Computed values

An O atom (bonded to 1 In and 2 Ga at 1.86 to 2.13 Å) in amorphous InGaZnO4 of low density (4.75 g/cm³) (defect-free, quenched sample 3) was studied in r²SCAN (remark: such values missed their lab check; a learned potential made the glass), where its C_Q (e²qQ/h) of ¹⁷O equals 5.93 MHz and its asymmetry parameter η of the electric field gradient tensor equals 0.33.